DFT results

| Crystal | System | Theory | Remark | Ground-state q<sub>Bader</sub>(O) [e] | Bader charge of O with the core hole (hole charge included) [e] |
|---|---|---|---|---|---|
| hydroxylated m-HfO<sub>2</sub>(-111) with terminal and bridging OH coverages of 2.3 and 2.3 nm⁻² | surface O atom (bonded to 3 Hf, and to Zr of the adsorbate; 1.2 Å below the adsorbate-free surface's top heavy atom) beside the adsorbed product of the step O-Zr(C5H5)(NMe2)2* + H2O → O-Zr(C5H5)(NMe2)(OH)* + HNMe2 (earlier: ZrCp(NMe2)3 binds at O-H and loses NMe2 as HNMe2), adsorption density 0.76 nm⁻² | r2SCAN on r2SCAN+rVV10 geometries | the product may have lower forms | -1.35 | -0.83 |